r2SCAN+rVV10 predicts that C8H8Cu2Mo4N4O13 in P-1 has a nearest neighbours (C–H) of 1.08 Å, a nearest neighbours (C–N) of 1.33 Å, a nearest neighbours (Mo–O) of 1.69 Å and a nearest neighbours (Cu–N) of 1.95 Å.

r2SCAN+rVV10 predicts that RaAs₃ in C2/m, no. 12 has a nearest neighbours (As–As) of 2.45 Å and a nearest neighbours (Ra–As) of 3.35 Å.

r2SCAN meta-GGA predicts that V₃Co₅ in Cmmm, no. 65 has a nearest neighbours (V–Co) of 2.45 Å and a nearest neighbours (Co–Co) of 2.48 Å.

r2SCAN meta-GGA predicts that La₂YIn in I4/mmm, no. 139 has a nearest neighbours (La–La) of 3.43 Å and a nearest neighbours (Y–In) of 3.43 Å.

r2SCAN meta-GGA gives V4MoMn in P-3m1 a nearest neighbours (V–Mn) of 2.56 Å and a nearest neighbours (V–Mo) of 2.57 Å.

r2SCAN meta-GGA gives NiRh₄Pd in P4/mmm, no. 123 a nearest neighbours (Ni–Rh) of 2.60 Å, a nearest neighbours (Rh–Rh) of 2.66 Å and a nearest neighbours (Pd–Pd) of 2.68 Å.

r2SCAN+rVV10 gives Cs₃Y₂ZrTe₆ in C2/m, no. 12 a nearest neighbours (Zr–Te) of 2.99 Å, a nearest neighbours (Y–Te) of 3.08 Å and a nearest neighbours (Cs–Te) of 3.74 Å.

r2SCAN+rVV10 gives C16H18CdN12O2S2 in P-1 a nearest neighbours (O–H) of 0.98 Å, a nearest neighbours (N–H) of 1.01 Å, a nearest neighbours (C–H) of 1.08 Å, a nearest neighbours (C–N) of 1.18 Å, a nearest neighbours (C–S) of 1.63 Å and a nearest neighbours (Cd–N) of 2.28 Å.

r2SCAN meta-GGA predicts that Y₃Cu₆Ga₅ in Immm, no. 71 has a nearest neighbours (Cu–Ga) of 2.45 Å and a nearest neighbours (Y–Cu) of 2.93 Å.

r2SCAN meta-GGA gives KLi₂Cu₂As₂ in R-3m, no. 166 a nearest neighbours (Cu–As) of 2.37 Å, a nearest neighbours (Li–Cu) of 2.64 Å and a nearest neighbours (K–As) of 3.47 Å.

r2SCAN meta-GGA gives LiNpCu₂P₂ in P-3m1, no. 164 a nearest neighbours (Cu–P) of 2.35 Å, a nearest neighbours (Li–Cu) of 2.54 Å and a nearest neighbours (Np–P) of 2.91 Å.

r2SCAN meta-GGA predicts that K6Hg3F14 in P3 has a nearest neighbours (Hg–F) of 2.08 Å and a nearest neighbours (K–F) of 2.55 Å.